First-principles data

Ta$_{3}$Ir$_{4}$Al [P4/mmm, No. 123]; DFT (r2SCAN); plasma frequency: 6.51 eV; Fermi-surface rms average of v$_{F}$: 6.56 ×10⁵ m/s; electrical resistivity times electron MFP: 8.37 ×10⁻¹⁶ Ω m²; ω$_{p}$,min: 5.47 eV; maximum plasma energy ħω_p: 6.98 eV; ρλ product along the best axis: 7.00 ×10⁻¹⁶ Ω m²
K$_{2}$Co(H$_{2}$P$_{2}$O$_{7}$)$_{2}$·2H$_{2}$O [P$\bar{1}$, No. 2]; r2SCAN+U; C$_{44}$: 12.3 GPa; C$_{55}$: 8.3 GPa; C$_{66}$: 9.4 GPa; C$_{14}$: 0.6 GPa; C$_{15}$: 2.8 GPa; C$_{16}$: 6.6 GPa
C$_{21}$H$_{17}$N [P$\bar{1}$, No. 2]; r2SCAN+rVV10; DOS effective mass m$_{d}$* of the conduction band: 10 m_e; conduction-band effective DOS at 300 K: 8e+20 per cm³; CB1–CB2 separation: 0.00 eV; m$_{h}$*: 36 m_e; m$_{h}$* (DOS): 14 m_e; N$_{V}$ (300 K): 1.3e+21 per cm³
RbNaTe$_{5}$ [Cm, No. 8]; hybrid DFT (HSE06); theoretical energy gap: 0.47 eV
Y2AgZn2 [C2/m]; DFT (r2SCAN) (remark: metallic, and in good metals electrons carry most of the heat); Pugh's ratio B/G: 2.71; v$_{l}$: 4.09 km/s; shear-wave speed c$_{s}$: 2.04 km/s; mean sound speed: 2.28 km/s; Debye temperature: 243 K; minimum lattice contribution to the thermal conductivity: 0.58 W/mK
Na$_{6}$AlF$_{12}$ [R$\bar{3}$, No. 148]; DFT (r2SCAN); E$_{VBM}$ − E$_{VBM}$(opposite spin): 0.02 eV
Ba$_{3}$Sc$_{2}$TaO$_{9}$ [P$\bar{3}$m1, No. 164]; DFT (r2SCAN); net spin moment with SOC: 1.00 μB per formula unit
Sc$_{2}$Au$_{6}$Zn [P4$_{2}$/mnm, No. 136]; DFT (r2SCAN); theoretical energy gap: 0.00 eV